Calculated properties

According to DFT (r2SCAN), PW (space group I4$_1$md, tetragonal) has a density of states N(E) averaged over approximately E$_F$ ± 0.2 eV of 0.504 states/eV per atom and an average electron speed at the Fermi level of 4.902 10⁵ m/s.